Computed values

Within r2SCAN+rVV10, a surface Si atom (bonded to 3 Si, and to C of the adsorbate; 2.0 Å below the adsorbate-free surface's top heavy atom) beside reacted AlMe2Cl (split into CH3AlBrCl (with Br from the slab, with no bond to the surface) and CH3 (on Si)) on bromine-passivated Si(100)-2×1 surface with a single Br on every dimer atom (coverage = 0.85/nm2) (remark: other products may be lower) is found to have a smallest bond length d(Si–Si) of 2.36 angstrom, a longest Si–Si bond of 2.41 angstrom and a Si–C(ads) bond length of 1.87 angstrom. A surface Si atom (bonded to 2 Si and Ge, and to Zn of the adsorbate; level with the adsorbate-free surface's top heavy atom) beside the adsorbed product of the step Si-H* + ZnEt2 → Si-ZnEt* + C2H6 on Si0.5Ge0.5(100)-(2×1), with one H on each dimer atom (coverage 0.82 per nm²) was studied in r2SCAN+rVV10 (remark: one random arrangement of the alloy; the product may have lower forms), where its smallest bond length d(Si–Si) equals 2.36 angstrom, its longest Si–Si bond equals 2.37 angstrom, its Si-Ge bond distance equals 2.47 angstrom and its Si–Zn(ads) bond length equals 2.33 angstrom.